Computed values

## single O₂ molecule on a free-standing nanoporous h-BN monolayer (one N and its three nearest neighbours removed, 6 pore-edge atoms substituted by O), at the bottom of the physisorption potential well
r2SCAN+rVV10 results
calculated electronic bandgap at the Gamma point (periodic sheet, 68 atoms): 2.78 eV